Computed values

Formula  Symmetry  System  Functional  Remark  Result
Gd3Pd6Al2  Im-3m  (110) slab  DFT-r2SCAN  -  surface energy γ 1.37 J m-2
Sr2Hf3O8  C2/m  (100) slab  DFT-r2SCAN  -  E_vac − E_VBM 3.65 eV
KSrBi2  C2/m  (100) slab  DFT-r2SCAN  -  surface energy γ 0.19 J m-2
CaPdCu  Pnma  -  DFT-r2SCAN  -  volumetric mass density 6.13 g cm⁻³; energy above the lowest-energy combination of other phases 67 meV atom⁻¹; E_coh per atom 3.78 eV per atom; DOS at the Fermi level 0.33 per eV per atom
La2InN  Cmcm  neutral vacant N site, nitrogen-rich environment  DFT-r2SCAN  -  ΔE_f 3.35 eV
Sc2TaN3  Pnma  (101) surface  r2SCAN+rVV10  -  work function φ 1.90 eV
Ba2GdCu3O7  Pmmm  -  r2SCAN+U (on a learned potential's structures, which DFT didn't relax again where its forces were small, with any size correction from that potential's own relaxations)  here with no correction for the supercell's size  activation energy for oxygen migration by the vacancy mechanism along the most favourable path 0.65 eV
V6FeAl  Pm-3  (111) slab  DFT-r2SCAN  -  surface energy γ 2.71 J m-2
AsSe  Pbcn  -  r2SCAN+D4  -  net spin moment 0.00 μ_B/atom
NiAuIn2  Fm-3m  -  DFT-r2SCAN  -  bulk modulus 111 GPa
HfTaGe  I4/mmm  -  DFT-r2SCAN  -  volumetric mass density 13.12 g cm⁻³; energy above the lowest-energy combination of other phases 9 meV atom⁻¹; E_coh per atom 6.70 eV per atom; DOS at the Fermi level 0.38 per eV per atom
LaMg2ZnP3  P63/mmc  -  DFT-HSE06  -  calculated E_g^dir 2.01 eV; calculated band gap including spin-orbit coupling 1.07 eV
ScMg2Ni  Cmcm  -  DFT-r2SCAN  -  volumetric mass density 3.33 g cm⁻³; energy above the lowest-energy combination of other phases 66 meV atom⁻¹; E_coh per atom 3.20 eV per atom; DOS at the Fermi level 0.69 per eV per atom
In2S3  P61  -  DFT-HSE06  -  net spin moment 0.00 μ_B/atom
NaCuSn3  I4mm  -  DFT-r2SCAN  -  net spin moment 0.00 μ_B/atom
K3Cr(O2)4  I-42m  -  DFT-r2SCAN  -  bulk modulus 40 GPa
Ca2MoO4  Pbca  -  r2SCAN+U  -  gravimetric capacity when filled with Li 108 mAh/g
Cu2BeSiTe4  I-4  -  DFT-r2SCAN  -  atomic volume 25.1 Å^3/atom
Ni2B  I4/mcm  (312) slab, spin-restricted  RPBE  -  work function φ 4.89 eV
WMn2Ni9  P4/mmm  -  DFT-r2SCAN  -  E_form -0.13 eV per atom
RbPt2Se3  R-3m  -  r2SCAN+rVV10  -  net spin moment 0.00 μ_B/atom
TbBi2O4Cl  P4/mmm  -  r2SCAN+D4  -  bulk modulus 81 GPa
Sr2NiTeO6  P-1  (101) slab  DFT-r2SCAN  may be polar  surface energy γ 1.73 J m-2
CaHfS3  Pnma  -  r2SCAN+rVV10  -  volumetric mass density 4.84 g cm⁻³; energy above the lowest-energy combination of other phases 19 meV atom⁻¹; E_coh per atom 5.69 eV per atom
Sc3Sn  P63/mmc  (10-10) slab  DFT-r2SCAN  -  work function φ 3.73 eV
La2NF  R-3m  -  DFT-r2SCAN  -  E_form -2.27 eV per atom
KAg2SbS4  I-42m  (001) surface  r2SCAN+rVV10  may be polar  surface energy γ 0.72 J m-2
Mg4ZrN4  P-1  -  DFT-r2SCAN  -  E_form -1.11 eV per atom
ordered Hf2In2.5Al0.5  P4/m  -  r2SCAN+rVV10  -  E_form -0.29 eV per atom
RbBaP  P4/nmm  -  DFT-HSE06  -  E_form -0.72 eV per atom
NaC5H2O5N3·2H2O  P21/m  -  DFT-HSE06  -  E_form -0.49 eV per atom
Sr2AgCd  Amm2  (001) slab  r2SCAN+rVV10  -  E_ads of CO (this calculation's functional) -0.94 eV